DFT results

compound; case; theory; remark; result
α-cristobalite SiO2(101) surface with 4.9 single silanol groups per nm²; "C atom (in C6H18SbSi2Zn; bonded to 3 H and Si; one of 6 alike) of the adsorbed product of the step O-ZnCl* + Sb(SiMe3)3 → O-Zn(Sb(SiMe3)2)* + SiMe3Cl (earlier: ZnCl2 binds at O-H and loses Cl as HCl), adsorption density 0.61 nm⁻²"; PBEsol ΔSCF on r2SCAN+rVV10 geometries; "its lab check passed, but had no case like this; the product may have lower forms; less sure, as electrons probably drifted into a level that the hole pulls down"; C 1s core-level binding energy (CLBE, from the surface's pre-adsorption vacuum level, aligned to one measured peak) 289.68 eV
bare θ-TaN(0001), ending in Ta; "C atom (in C4H12NSi; bonded to 3 H and Si, and to Ta of the surface) of reacted SiMe2(NMe2)2 (split into C4H12NSi (on Ta) and C2H6N (on Ta)), adsorption density 1.12 nm⁻²"; r2SCAN ΔSCF on r2SCAN+rVV10 geometries; "its lab check passed, but had no case like this; the surface is metastable, as it has a lower form; other products may be lower"; C 1s core-level binding energy relative to E_F (calibrated against one experimental peak) 283.77 eV
GaAs(100)-(2×2), ending in As dimers with one H each; "C atom (in C5H16NSi, which has no bond to the surface; bonded to 3 H and Si; C-Si 1.85 Å; one of 2 alike) of reacted SiMe3(NMe2) (turned into C5H16NSi (with H from the slab, with no bond to the surface)), adsorption density 0.78 nm⁻²"; HSE06 ΔSCF on r2SCAN+rVV10 geometries; "its lab check passed, but had no case like this; other products may be lower"; C 1s core-level binding energy (CLBE, from the surface's pre-adsorption vacuum level, aligned to one measured peak) 289.83 eV
β-Si3N4(0001) surface with 6.0 NH2 and 6.0 NH groups per nm²; "C atom (in a molecule with no bond to the surface; bonded to 3 H and C; one of 12 alike) of intact adsorbed Hf(OtBu)4, adsorption density 0.67 nm⁻²"; r2SCAN ΔSCF on r2SCAN+rVV10 geometries; its lab check passed, but had no case like this; C 1s core-level binding energy (CLBE, from the surface's pre-adsorption vacuum level, aligned to one measured peak) 289.33 eV
hydroxylated monoclinic HfO2(001), with 7.6 bridging OH per nm²; "C atom (in C11H24HfN3; bonded to H, 2 C and Hf; one of 5 alike) of reacted HfCp(NMe2)3 (turned into C11H24HfN3 (with H from the slab, on Hf and O)), coverage 0.95 per nm²"; HSE06 ΔSCF on r2SCAN+rVV10 geometries; "its lab check passed, but had no case like this; other products may be lower"; C 1s core-level binding energy (CLBE, from the surface's pre-adsorption vacuum level, aligned to one measured peak) 290.17 eV
clean silicon (111) surface with its 2×2 adatom–rest-atom reconstruction; C atom (bonded to 2 H, C and S) of intact adsorbed EtSH, adsorption density 0.65 nm⁻²; r2SCAN ΔSCF on r2SCAN+rVV10 geometries; "its lab check passed, but had no case like this; the real surface's full reconstruction is left out; at best metastable, as a reacted form is lower; less sure, as electrons probably drifted into a level that the hole pulls down"; C 1s core-level binding energy (CLBE, from the surface's pre-adsorption vacuum level, aligned to one measured peak) 291.07 eV
hydroxylated wurtzite ZnO(0001) surface with 5.6 OH per nm² in bridge sites; "C atom (in C4H10AlO; bonded to H, O and 2 C) of the adsorbed product of the step O-H* + AlMe2(OiPr) → O-AlMe(OiPr)* + CH4, adsorption density 0.92 nm⁻²"; PBEsol ΔSCF on r2SCAN+rVV10 geometries; "its lab check passed, but had no case like this; the slab has an unscreened polarization field; the slab's own field lowers the top's lines by roughly 0.2 eV against the substrate's; the product may have lower forms"; C 1s core-level binding energy (CLBE, from the surface's pre-adsorption vacuum level, aligned to one measured peak) 289.83 eV
bare MgO(100); "C atom (bonded to 3 H and N; one of 4 alike) of intact adsorbed Hf(NEtMe)4, coverage 0.71 per nm²"; HSE06 ΔSCF on r2SCAN+rVV10 geometries; its lab check passed, but had no case like this; C 1s core-level binding energy (CLBE, from the surface's pre-adsorption vacuum level, aligned to one measured peak) 289.90 eV
hydroxyl-covered hexagonal La2O3(0001) bearing 10.0 OH groups per square nanometer; "C atom (in C8H20N2OTa; bonded to 3 H and C; one of 5 alike) of the adsorbed product of the step O-Ta(NtBu)(NEt2)2* + H2O → O-Ta(NtBu)(NEt2)(OH)* + HNEt2 (earlier: Ta(NtBu)(NEt2)3 binds at O-H and loses NEt2 as HNEt2), adsorption density 0.83 nm⁻²"; HSE06 ΔSCF on r2SCAN+rVV10 geometries; "its lab check passed, but had no case like this; one of several forms of this termination; the surface is metastable, as it has a lower form; the product may have lower forms; a little less sure, as it converged slowly"; C 1s core-level binding energy (CLBE, from the surface's pre-adsorption vacuum level, aligned to one measured peak) 288.39 eV
bare diamond(100), with symmetric dimers (2×1); "surface C atom (bonded to 3 C, and to B of the adsorbate; 0.1 Å above the adsorbate-free surface's top heavy atom) beside reacted BCl3 (split into BCl2 (on C) and Cl (on C)), coverage 0.99 per nm²"; PBEsol ΔSCF on r2SCAN+rVV10 geometries; "its lab check passed, but had no case like this; other products may be lower"; "C 1s core-level binding energy (CLBE, from the surface's pre-adsorption vacuum level, aligned to one measured peak) 290.63 eV; ΔBE(C 1s) vs. the substrate peak -0.43 eV"
TiN(111) with NH adsorbed at 100% of the lattice positions that the next N atoms would occupy; "C atom (in C4H12NSi; bonded to 3 H and C; one of 2 alike) of the adsorbed product of the step N-H* + SiH2(NEt2)2 → N-SiH2(NEt2)* + HNEt2, adsorption density 1.08 nm⁻²"; PBEsol ΔSCF on r2SCAN+rVV10 geometries; "its lab check passed, but had no case like this; an idealized termination; the product may have lower forms; the hole is probably overscreened in this small cell; a charge-transfer final state, so the main line may lie higher"; C 1s core-level binding energy relative to E_F (calibrated against one experimental peak) 286.28 eV
bare monoclinic ZrO2(-111); "C atom (in C2H5; bonded to 2 H and C, and to Zr of the surface; C-C 1.53 Å, C-surface Zr 2.39 Å) of the adsorbed product of the step ZnEt* → Zn* + Et* (earlier: ZnEt2 dissociates at its bond to Et), coverage 0.75 per nm²"; PBEsol ΔSCF on r2SCAN+rVV10 geometries; "its lab check passed, but had no case like this; the product may have lower forms"; C 1s core-level binding energy (CLBE, from the surface's pre-adsorption vacuum level, aligned to one measured peak) 288.25 eV
clean Pd(111); "C atom (in CO; bonded to O, and to 3 Pd of the surface) of the adsorbed product of the step CoCp(CO)2 → Co(C5H5)(CO)* + CO*, adsorption density 0.95 nm⁻²"; r2SCAN ΔSCF on r2SCAN+rVV10 geometries; "its lab check passed, but had no case like this; may be in another magnetic state; the product may have lower forms"; C 1s core-level binding energy relative to E_F (calibrated against one experimental peak) 285.58 eV
clean Ir(111); C atom (bonded to O and 3 C) of intact adsorbed tBuOH, adsorption density 0.98 nm⁻²; r2SCAN ΔSCF on r2SCAN+rVV10 geometries; its lab check passed, but had no case like this; C 1s core-level binding energy relative to E_F (calibrated against one experimental peak) 286.44 eV
bare Ge(100), with buckled dimers (p(2×2)); "C atom (bonded to 3 H and N; one of 2 alike) of intact adsorbed HNMe2, coverage 0.78 per nm²"; HSE06 ΔSCF on r2SCAN+rVV10 geometries; -; C 1s core-level binding energy (CLBE, from the surface's pre-adsorption vacuum level, aligned to one measured peak) 291.12 eV
bare Cu(111); "C atom (bonded to 3 H and C; C-C 1.51 Å; one of 6 alike) of intact adsorbed Ti(OiPr)4, coverage 0.67 per nm²"; RPBE ΔSCF on r2SCAN+rVV10 geometries; "its lab check passed, but had no case like this; the hole is probably overscreened in this small cell"; C 1s core-level binding energy relative to E_F (calibrated against one experimental peak) 285.31 eV
bare Pnma-NiSi(010) (shortest cell edge along b); "C atom (bonded to 3 H and N; C-N 1.48 Å; one of 2 alike) of intact adsorbed Ta(NMe2)5, adsorption density 0.44 nm⁻²"; r2SCAN ΔSCF on r2SCAN+rVV10 geometries; "its lab check passed, but had no case like this; the thin slab distorts; the surface is metastable, as it has a lower form; at best metastable, as a reacted form is lower"; C 1s core-level binding energy relative to E_F (calibrated against one experimental peak) 285.60 eV
clean (0001) face of Al2O3 in the alpha phase; "C atom (bonded to 3 H and O; one of 4 alike) of intact adsorbed Ti(OMe)4, adsorption density 0.73 nm⁻²"; HSE06 ΔSCF on r2SCAN+rVV10 geometries; its lab check passed, but had no case like this; C 1s core-level binding energy (CLBE, from the surface's pre-adsorption vacuum level, aligned to one measured peak) 291.77 eV
GaN(10-10) surface with every topmost Ga capped by one NH2 and every topmost N by one H; "C atom (in C2H6Ga; bonded to 3 H and Ga; one of 2 alike) of the adsorbed product of the step N-H* + GaMe3 → N-GaMe2* + CH4, adsorption density 1.01 nm⁻²"; r2SCAN ΔSCF on r2SCAN+rVV10 geometries; "its lab check passed, but had no case like this; the product may have lower forms"; C 1s core-level binding energy (CLBE, from the surface's pre-adsorption vacuum level, aligned to one measured peak) 287.96 eV
clean (001) face of TiSi2 in the C54 structure; C atom (bonded to O and S, and to Si and Ti of the surface) of intact adsorbed COS, adsorption density 0.64 nm⁻²; r2SCAN ΔSCF on r2SCAN+rVV10 geometries; "its lab check passed, but had no case like this; the thin slab distorts; the surface is metastable, as it has a lower form; partly dissociated, with a bond stretched by over 18%"; C 1s core-level binding energy relative to E_F (calibrated against one experimental peak) 285.05 eV
pristine (101) facet of anatase TiO2; "C atom (in CH3Al; bonded to 3 H and Al) of the adsorbed product of the step AlMe2* → AlMe* + Me* (earlier: AlMe3 monomer dissociates at its bond to Me), adsorption density 0.86 nm⁻²"; HSE06 ΔSCF on r2SCAN+rVV10 geometries; "its lab check passed, but had no case like this; the product may have lower forms"; C 1s core-level binding energy (CLBE, from the surface's pre-adsorption vacuum level, aligned to one measured peak) 289.02 eV
bare Ta(110); "C atom (in C2H5Al; bonded to 2 H and Al, and to 3 Ta of the surface) of reacted AlMe3 (split into C2H5Al (on Ta), H (on Ta) and CH3 (on Ta)), coverage 0.81 per nm²"; PBEsol ΔSCF on r2SCAN+rVV10 geometries; "its lab check passed, but had no case like this; other products may be lower"; C 1s core-level binding energy relative to E_F (calibrated against one experimental peak) 283.65 eV
bare AlN(10-10) surface; "C atom (in C5H2F5O2; bonded to H and 2 C, and to N of the surface) of reacted hexafluoroacetylacetone (enol) (split into C5H2F5O2 (on Al and N) and F (on Al)), adsorption density 1.08 nm⁻²"; PBEsol ΔSCF on r2SCAN+rVV10 geometries; "its lab check passed, but had no case like this; other products may be lower"; C 1s core-level binding energy (CLBE, from the surface's pre-adsorption vacuum level, aligned to one measured peak) 291.63 eV
clean Mo(110); C atom (bonded to H, C and 2 Co, and to 3 Mo of the surface) of intact adsorbed dicobalt hexacarbonyl tert-butylacetylene, adsorption density 0.65 nm⁻²; PBEsol ΔSCF on r2SCAN+rVV10 geometries; "its lab check passed, but had no case like this; partly dissociated, with a bond stretched by over 18%"; C 1s core-level binding energy relative to E_F (calibrated against one experimental peak) 284.54 eV
Si-terminated bare CoSi2(111) surface (outermost trilayer Si-Co-Si); "C atom (in a molecule with no bond to the surface; bonded to 3 H and C; one of 3 alike) of intact adsorbed GaEt3, adsorption density 0.91 nm⁻²"; r2SCAN ΔSCF on r2SCAN+rVV10 geometries; "its lab check passed, but had no case like this; at best metastable, as a reacted form is lower"; C 1s core-level binding energy relative to E_F (calibrated against one experimental peak) 283.38 eV
clean W(110); C atom (bonded to H, 2 C and Ru, and to W of the surface) of intact adsorbed (2,4-dimethylpentadienyl)(ethylcyclopentadienyl)ruthenium, adsorption density 0.88 nm⁻²; r2SCAN ΔSCF on r2SCAN+rVV10 geometries; "its lab check passed, but had no case like this; partly dissociated, with a bond stretched by over 18%"; C 1s core-level binding energy relative to E_F (calibrated against one experimental peak) 284.81 eV
clean Pt(111); "C atom (in C12H9Co2O6; bonded to 3 H and C; one of 3 alike) of reacted dicobalt hexacarbonyl tert-butylacetylene (split into C12H9Co2O6 (on Pt) and H (on Pt)), adsorption density 0.94 nm⁻²"; r2SCAN ΔSCF on r2SCAN+rVV10 geometries; "its lab check passed, but had no case like this; other products may be lower; a charge-transfer final state, so the main line may lie higher"; C 1s core-level binding energy relative to E_F (calibrated against one experimental peak) 283.67 eV
clean Rh(111); C atom (bonded to 3 H and C) of intact adsorbed Pt(MeCp)Me3, adsorption density 1.01 nm⁻²; r2SCAN ΔSCF on r2SCAN+rVV10 geometries; "its lab check passed, but had no case like this; partly dissociated, with a bond stretched by over 18%"; C 1s core-level binding energy relative to E_F (calibrated against one experimental peak) 284.02 eV